Simulation summary

Calculations on a freestanding sheet of MnTeMoO6 in P21212 (1 layer) with HSE03 (remark: not the ground state) yield a magnetic moment of 0.56 Bohr magnetons per atom. With DFT (PBEsol), we obtain for a (11-20)-oriented surface of Co-Cu-Al compound Co3CuAl2 in P3m1 (7.8 Å film) a magnetic moment of 0.59 Bohr magnetons per atom. With r2SCAN meta-GGA, we obtain for a (010)-oriented surface of zirconium iron silicide Zr2FeSi2 in C2/m (7.7 Å film) a magnetic moment of 0.44 Bohr magnetons per atom. With SOGGA, we obtain for a (010)-oriented surface of chromium oxide Cr2O3 in Immm (5.8 Å film) (remark: not the ground state) a magnetic moment of 1.20 Bohr magnetons per atom. Calculations on NbVAu10 in C2/m with PBEsol+SOC (remark: not the ground state; doubtful: the run may have ended in a false, metastable or unconverged electronic or spin state) yield a magnetic moment of 0.24 Bohr magnetons per atom. Calculations on a freestanding sheet of HMnCl3 in P-1 (1 layer) with DFT-LDA (remark: not the ground state) yield a magnetic moment of 1.00 Bohr magnetons per atom. With HSE06 hybrid DFT, we obtain for the lead manganese oxide PbMn2O6 in P-31m (remark: not the ground state) a magnetic moment of 0.67 Bohr magnetons per atom. Calculations on a (11-20)-oriented surface of Ir-Co-Zn compound Ir2CoZn in R3m (8.1 Å film) with DFT (PBEsol) yield a magnetic moment of 0.54 Bohr magnetons per atom. With DFT (PBEsol), we obtain for a (100)-oriented surface of UAsS in I4/mmm (5.7 Å film) a magnetic moment of 0.58 Bohr magnetons per atom. Calculations on a (11-20)-oriented surface of uranium copper phosphide UCu2P2 in P-3m1 (3.8 Å film) with rev-vdW-DF2+SOC yield a magnetic moment of 0.35 Bohr magnetons per atom. Calculations on the hafnium iron cobalt nitride Hf6Fe2CoN6 in Fmmm with DFT (PBEsol) yield a magnetic moment of 0.11 Bohr magnetons per atom. Calculations on a (110)-oriented surface of Fe-Ni compound Fe3Ni4 in Immm (10.1 Å film) with DFT (PBEsol) yield a magnetic moment of 1.51 Bohr magnetons per atom.